tungsten thermal ALD on W(110) with W((CH$_3$)$_3$CN)2(N(CH$_3$)$_2$)2 in the first half-cycle and H$_2$O in the second (doses: 10 Pa for 2 s then 100 Pa for 10 s, with 5 s purges) was studied in a mean-field microkinetic model on r²SCAN+rVV10//rev-vdW-DF2 (worse than guessing on published processes) (remark: this model missed its lab check; the model has no sink for the precursor's carbon, so any that stays limits growth; saturation is unsure, as dense layers rebuild the surface; no growth of W, with solid WC favoured; that may be false, as this functional puts deposition too far uphill), where its net growth per cycle (GPC) of W at 400 °C equals 0.0090 atoms/nm².